Crystal	Symmetry	System	Theory	Remark	Result
InSb (F-43m) at a substitutional Hg doping level of 4.5×10²⁰ cm⁻³ (In-site dopant fraction x = 3.12%)	-	non-SOC calculation, ordered array of charge-neutral dopants, undoped r2SCAN+rVV10 cell parameters	r2SCAN	not checked against measurements	E_VBM − EF (pristine host, rigid bands, equal hole concentration) 0.200 eV; density of states at EF with the host bands unperturbed and EF shifted to give the same hole concentration 3.6e+21 per eV per cm³
a shorted capacitor of polar (Pca21) Hf0.5Zr0.5O2 (001) between W(110) electrodes	-	8 cation planes thick, ordered alloy, bcc W strained to fit the film, abrupt single-domain model, polarization counted from cubic fluorite, with V in place of all the outermost cations and 1/2 O added for each outermost cation at its top interface, polarized toward the top interface, at the interface that the polarization points away from	r2SCAN+rVV10	not checked against measurements	number of contacts per unit area between film Zr and electrode W atoms 13.9 per nm²; shortest Zr(film)–W(electrode) distance 2.96 Å; average Zr–W contact length (Zr in the film, W in the electrode) 3.43 Å
interstitial H at the (011) twin boundary in monoclinic HfO2	-	charge +1, one solute atom per 1.13 nm²	PBEsol	not checked against measurements; no finite-size charge correction; the two grains differ in potential	segregation energy at the most stable site, relative to an interstitial site in bulk HfO2 (negative = favourable) -0.33 eV
aqueous [Hg(C2H8N2)(OH)(H2O)]⁺	-	distorted seesaw, singlet, ligand bound by 2 amine N; ligand, in any protonation state: ethylenediamine	ωB97M-V/SMD//B3LYP-D4 with no outer waters	-	IAO charge on Hg 1.34 e; intrinsic atomic orbital charge on the ethylenediamine ligand 0.32 e; net charge on the water ligand from IAO population analysis 0.02 e; net IAO charge on coordinated hydroxide -0.67 e; IAO charge on the most positive H 0.419 e
GaAl3P4	P-43m, no. 215	substitutional Mg on the Ga site (Mg_Ga), ordered alloy, at the chemical-potential limit that minimizes the defect formation energy, μ_Mg = -1.25 eV and μ_Ga = -0.86 eV referenced to the elements	r2SCAN with HSE06 band edges + a hydrogenic model with r2SCAN's band mass	not checked against measurements	formation energy in the 0 charge state with the Fermi level at the valence band maximum 1.67 eV
sixfold-coordinated site on ScF3(100)	-	reaction Sc* + 3 F* + 3 SiBr4(g) → Sc vacancy + ScBr3(g) + 3 SiFBr3(g) at a top Sc atom (originally bonded to 6 F), 1.62 nm^2 surface supercell	rev-vdW-DF2//r2SCAN+rVV10	r2SCAN+rVV10 missed its lab check on which materials etch; includes a rearrangement of the surface; the vacancy's form may be peculiar to r2SCAN+rVV10	overall energy of reaction per atom etched 3.37 eV
H interstitial in 2:3:1 (In:Ga:Zn) amorphous In-Ga-Zn oxide	-	independent structural model 8 with 174 atoms	r2SCAN + transition-state theory	a learned potential made the glass; the activation energy is too high, to judge by measurements	log10 of the effective defect diffusivity in cm²/s at 100 °C, Fermi level at the conduction band minimum, including trapping at charge -1 -17.7
OH-terminated α-cristobalite SiO2(101) with 4.9 single Si-OH groups per nm²	-	loss peak (mostly the bend of OH bonded to Hf and Si) in the infrared difference spectrum (after less before, reacting groups only, field normal to the surface, 20 cm-1 line width) of the step O-HfI3* + H2S → O-HfI2(SH)* + HI (earlier: HfI4 binds at O-H and loses I as HI), supercell cross-section 1.6 nm²	r2SCAN+rVV10	such values missed their lab check in r2SCAN+rVV10; the product may have lower forms	harmonic vibrational frequency 1148 cm-1